According to transition-state theory on PBEsol with r²SCAN+rVV10's prefactor, a single Pd adatom on a monolayer of Pd adopting the in-plane lattice of Ru(0001) (remark: not checked against measurements; the added element's arrangement is assumed) has a site-to-site jump frequency per path along the easiest direction at 25 °C of 4.3e+10 s⁻¹.
At the transition-state theory on r²SCAN+rVV10 level, the Cu monomer on Mo(110) with a quarter of the first-layer atoms replaced by Bi (remark: not checked against measurements; the added element's arrangement is assumed) shows a site-to-site jump frequency per path along the easiest direction at 25 °C of 0.77 s⁻¹, a site-to-site jump frequency per path along the easiest direction at 100 °C of 330 s⁻¹, a site-to-site jump frequency per path along the easiest direction at 250 °C of 320000 s⁻¹ and a site-to-site jump frequency per path along the easiest direction at 400 °C of 1.5e+07 s⁻¹.
At the transition-state theory on PBEsol level, a single F adatom on bare GaN(10-10) (remark: the same calculation in r2SCAN+rVV10 missed its lab check on barriers; the prefactor is assumed, and may be tenfold off) shows a site-to-site jump frequency per path along the easiest direction at 25 °C of 1.5e+06 s⁻¹, a site-to-site jump frequency per path along the easiest direction at 100 °C of 3.9e+07 s⁻¹, a site-to-site jump frequency per path along the easiest direction at 250 °C of 1.8e+09 s⁻¹ and a site-to-site jump frequency per path along the easiest direction at 400 °C of 1.6e+10 s⁻¹.
According to transition-state theory on r²SCAN+rVV10, a single Ru atom adsorbed on a pseudomorphic Mo bilayer on W(110) (remark: not checked against measurements; the added element's arrangement is assumed) has a site-to-site jump frequency per path along the easiest direction at 25 °C of 0.73 s⁻¹, a site-to-site jump frequency per path along the easiest direction at 100 °C of 230 s⁻¹, a site-to-site jump frequency per path along the easiest direction at 250 °C of 160000 s⁻¹ and a site-to-site jump frequency per path along the easiest direction at 400 °C of 6e+06 s⁻¹.
According to transition-state theory on HSE06//r²SCAN+rVV10 with r²SCAN+rVV10's prefactor, an isolated Bi atom on a single MoS2 layer (remark: the same calculation in r2SCAN+rVV10 missed its lab check on barriers; only a scale, as the barrier is under 3 kT) has a site-to-site jump frequency per path along the easiest direction at 25 °C of 4.2e+11 s⁻¹, a site-to-site jump frequency per path along the easiest direction at 100 °C of 4.4e+11 s⁻¹, a site-to-site jump frequency per path along the easiest direction at 250 °C of 4.6e+11 s⁻¹ and a site-to-site jump frequency per path along the easiest direction at 400 °C of 4.7e+11 s⁻¹.
According to transition-state theory on PBEsol with r²SCAN+rVV10's prefactor, a single Cu adatom on 2 ML pseudomorphic Zn/Cu(111) (remark: not checked against measurements; the adatom is metastable, as it's lower once it enters or rearranges the surface; the added element's arrangement is assumed; only a scale, as the barrier is under 3 kT) has a site-to-site jump frequency per path along the easiest direction at 25 °C of 5.2e+11 s⁻¹, a site-to-site jump frequency per path along the easiest direction at 100 °C of 7.1e+11 s⁻¹, a site-to-site jump frequency per path along the easiest direction at 250 °C of 1e+12 s⁻¹ and a site-to-site jump frequency per path along the easiest direction at 400 °C of 1.2e+12 s⁻¹.
According to transition-state theory on PBEsol with r²SCAN+rVV10's prefactor, a single Ir adatom on Ir(111) under 1.5% of biaxial tension (remark: not checked against measurements) has a site-to-site jump frequency per path along the easiest direction at 25 °C of 1200 s⁻¹, a site-to-site jump frequency per path along the easiest direction at 100 °C of 94000 s⁻¹, a site-to-site jump frequency per path along the easiest direction at 250 °C of 1.3e+07 s⁻¹ and a site-to-site jump frequency per path along the easiest direction at 400 °C of 2.1e+08 s⁻¹.
At the transition-state theory on r²SCAN+rVV10 with RPBE's prefactor level, a single Mo adatom on Co(0001) under 3% of biaxial tension (remark: not checked against measurements; functionals disagree on its spin) shows a site-to-site jump frequency per path along the easiest direction at 25 °C of 7.6e+07 s⁻¹, a site-to-site jump frequency per path along the easiest direction at 100 °C of 6.6e+08 s⁻¹, a site-to-site jump frequency per path along the easiest direction at 250 °C of 7.6e+09 s⁻¹ and a site-to-site jump frequency per path along the easiest direction at 400 °C of 3e+10 s⁻¹.
At the transition-state theory on r²SCAN+rVV10 level, one Cu adatom on the Ta(110) surface biaxially compressed by 3% (remark: not checked against measurements) shows a site-to-site jump frequency per path along the easiest direction at 25 °C of 9.2e+06 s⁻¹, a site-to-site jump frequency per path along the easiest direction at 100 °C of 1e+08 s⁻¹, a site-to-site jump frequency per path along the easiest direction at 250 °C of 1.5e+09 s⁻¹ and a site-to-site jump frequency per path along the easiest direction at 400 °C of 6.9e+09 s⁻¹.
At the transition-state theory on RPBE with r²SCAN+rVV10's prefactor level, Mo_1 on Ag(110) (remark: the same calculation in r2SCAN+rVV10 missed its lab check on barriers; the adatom is metastable, as it's lower once it enters or rearranges the surface; the prefactor is assumed, and may be tenfold off) shows a site-to-site jump frequency per path along the easiest direction at 25 °C of 1.6e+10 s⁻¹, a site-to-site jump frequency per path along the easiest direction at 100 °C of 4.7e+10 s⁻¹ and a site-to-site jump frequency per path along the easiest direction at 250 °C of 1.6e+11 s⁻¹.
At the transition-state theory on rev-vdW-DF2 with r²SCAN+rVV10's prefactor level, a single Si adatom on bare TiN(100) (remark: the same calculation in r2SCAN+rVV10 missed its lab check on barriers) shows a site-to-site jump frequency per path along the easiest direction at 25 °C of 0.0072 s⁻¹, a site-to-site jump frequency per path along the easiest direction at 100 °C of 6.4 s⁻¹, a site-to-site jump frequency per path along the easiest direction at 250 °C of 15000 s⁻¹ and a site-to-site jump frequency per path along the easiest direction at 400 °C of 1.1e+06 s⁻¹.
According to transition-state theory on PBEsol, a single Rh adatom on Rh(111) with Cr in a quarter of its top layer (remark: not checked against measurements; the added element's arrangement is assumed) has a site-to-site jump frequency per path along the easiest direction at 25 °C of 0.041 s⁻¹, a site-to-site jump frequency per path along the easiest direction at 100 °C of 23 s⁻¹, a site-to-site jump frequency per path along the easiest direction at 250 °C of 32000 s⁻¹ and a site-to-site jump frequency per path along the easiest direction at 400 °C of 1.8e+06 s⁻¹.
At the transition-state theory on r²SCAN+rVV10 level, a single Mo atom adsorbed on graphene (remark: this method missed its lab check on barriers; functionals disagree on its spin; only a scale, as the barrier is under 3 kT) shows a site-to-site jump frequency per path along the easiest direction at 25 °C of 3.4e+11 s⁻¹, a site-to-site jump frequency per path along the easiest direction at 100 °C of 3.6e+11 s⁻¹, a site-to-site jump frequency per path along the easiest direction at 250 °C of 3.9e+11 s⁻¹ and a site-to-site jump frequency per path along the easiest direction at 400 °C of 4.1e+11 s⁻¹.
According to transition-state theory on PBEsol, Au_1 on Pd(111) (remark: the same calculation in r2SCAN+rVV10 missed its lab check on barriers) has a site-to-site jump frequency per path along the easiest direction at 25 °C of 6.3e+09 s⁻¹, a site-to-site jump frequency per path along the easiest direction at 100 °C of 1.8e+10 s⁻¹ and a site-to-site jump frequency per path along the easiest direction at 250 °C of 6.3e+10 s⁻¹.
According to transition-state theory on PBEsol with r²SCAN+rVV10's prefactor, an isolated Rh adatom on the bare MgO(100) surface (remark: the same calculation in r2SCAN+rVV10 missed its lab check on barriers; only a scale, as the barrier is under 3 kT) has a site-to-site jump frequency per path along the easiest direction at 250 °C of 4.7e+10 s⁻¹ and a site-to-site jump frequency per path along the easiest direction at 400 °C of 8.8e+10 s⁻¹.
At the transition-state theory on r²SCAN+rVV10 level, an isolated Ag adatom on the bare AlN(10-10) surface (remark: this method missed its lab check on barriers) shows a site-to-site jump frequency per path along the easiest direction at 25 °C of 8.6e+07 s⁻¹, a site-to-site jump frequency per path along the easiest direction at 100 °C of 6.5e+08 s⁻¹, a site-to-site jump frequency per path along the easiest direction at 250 °C of 6.5e+09 s⁻¹ and a site-to-site jump frequency per path along the easiest direction at 400 °C of 2.3e+10 s⁻¹.